- AgCu₄In (F4̄3m, no. 216): SevenNet-0 (machine-learned potential) isotropic shear modulus μ (Hill approximation) 27.46 GPa, E_Hill 76.39 GPa, elastic modulus C11 146.2 GPa, elastic modulus C12 102.0 GPa, elastic modulus C44 31.72 GPa, VRH Poisson's ratio 0.391
- KRb₂Sc₃Te₆ (Cm, no. 8): WC calculated E_g 0.85 eV
- F₆InLa (Fm3̄m, no. 225): WC elastic modulus C44 8.27 GPa, VRH Poisson's ratio 0.344
- MoN₄Zn₃ (I4̄2m, no. 121): HSE06 mass per unit volume 5.948 g cm⁻³, mean NN distance 1.923 Å, a 4.620 Å, c-axis lattice parameter 9.108 Å, average Mo-site bond length (4 nearest neighbors) 1.852 Å
- AcCs₂LaS₃Te (Pm, no. 6): BLYP formation energy -1.87 eV per atom
- Br₂Li₄NNa (R3̄m, no. 166): PBEsol+D3(BJ) formation energy -1.23 eV per atom
- PtS (P4₂/m, no. 84), (001)-plane biaxial strain: +1.5%: HSE06 lowest zone-center optical phonon frequency (negative if imaginary) 84.41 1/cm
- AsBiCs₂Sr₂ (P4mm, no. 99): r²SCAN (remark: doubtful) directional harmonic mean hole mass ⟨1/m_h*⟩⁻¹ 0.967 m_e